DFT results

Ti₃GaC (space group Cmcm); r²SCAN; lattice constant a: 3.133 Å; b: 10.67 Å; lattice constant c: 8.402 Å; D_calc: 5.327 g/cm^3; avg. NN distance rNN: 2.231 Å; mean interatomic distance between titanium and its 2 nearest neighbouring atoms: 2.118 Å
RhCoHgAl (space group F-43m); GGA-PBEsol; lattice constant a: 6.112 Å; D_calc: 11.33 g/cm^3; avg. NN distance rNN: 2.647 Å; mean interatomic distance between aluminum and its 8 nearest neighbouring atoms: 2.647 Å
Au₃In₃Sn (space group R-3), Ge incorporated on the Sn sublattice, 1-in-4 replacement; r²SCAN; lattice constant a: 8.175 Å; lattice constant c: 17.28 Å; average distance from the dopant site to its 6 nearest neighbors: 2.775 Å; relative change in volume per atom: -1.550 %
MgPtTe (space group F-43m), I incorporated on the Te sublattice, 1-in-8 replacement; r²SCAN; lattice constant a: 6.380 Å; average distance from the dopant site to its 4 nearest neighbors: 2.875 Å; relative change in volume per atom: 1.450 %